Within r2SCAN+rVV10, a B-for-Cu substitution in CuSiO3 (copper(II) metasilicate) [Pmma] (site fraction 1/8) (remark: not the ground state) is found to have a substitutional energy of 0.24 eV.

Within PBEsol, As substituting for Se (next to 4 Cd) in Cd2HgSe3 [I-4m2] (1 in 15) is found to have a substitutional energy of 1.93 eV.

Within r2SCAN+D3(BJ)-ATM, an iodine-for-tellurium substitution ($\mathrm{I_{Te}}$) (site 2 of 4) in TiHfSe$_{2}$Te$_{2}$ [#156] (1-in-12 replacement) is found to have a substitutional energy of -0.41 eV.

Cr substituting for Ga in Mn2CoGa [F-43m] (1 in 8) was studied in MACE-MPA-0 (machine-learned potential), where its substitutional energy equals 0.60 eV.